DFT results

BaSr6Mg (Amm2) / r²SCAN (remark: metallic, and in good metals electrons carry most of the heat) / K/μ: 2.27 / longitudinal elastic wave velocity (vl): 2.66 km s⁻¹ / transverse sound velocity: 1.40 km s⁻¹ / mean sound velocity vm: 1.57 km s⁻¹ / Debye temperature θD: 125 K / κph,min: 0.22 W/(m·K)
Ba2 Ho1 O6 Sb1 (Fm-3m) / r²SCAN / K/μ: 1.64 / longitudinal elastic wave velocity (vl): 6.05 km s⁻¹ / transverse sound velocity: 3.51 km s⁻¹ / mean sound velocity vm: 3.89 km s⁻¹ / Debye temperature θD: 471 K / κph,min: 1.2 W/(m·K)